rhombohedral Mg2CuO2F (space group #166) was studied in r2SCAN, where its r2SCAN electronic dielectric constant equals 3.70. corundum-type Ta2Mg4O9 was studied in r2SCAN, where its r2SCAN electronic dielectric constant equals 3.59. orthorhombic arsenic trioxide (space group #36) was studied in r2SCAN, where its r2SCAN electronic dielectric constant equals 3.42. double perovskite NbScCa2O6 was studied in r2SCAN, where its r2SCAN electronic dielectric constant equals 4.54. Within r2SCAN, Cu2CdI4 (space group I-42m) is found to have a r2SCAN electronic dielectric constant of 5.18. tetragonal BeZnS2 (space group #122) was studied in r2SCAN, where its r2SCAN electronic dielectric constant equals 5.23. CsAs4O6I (space group P6/mmm) was studied in r2SCAN, where its r2SCAN electronic dielectric constant equals 4.06. NbOCl2 (space group C2/m) was studied in r2SCAN, where its r2SCAN electronic dielectric constant equals 5.16. Within r2SCAN, rhombohedral ReTaO6 (space group #148) is found to have a r2SCAN electronic dielectric constant of 7.95. Within r2SCAN, tetragonal CuLiK2F4 (space group #123) is found to have a r2SCAN electronic dielectric constant of 2.29. Within r2SCAN, trigonal SrBNCl2 (space group #156) is found to have a r2SCAN electronic dielectric constant of 2.83.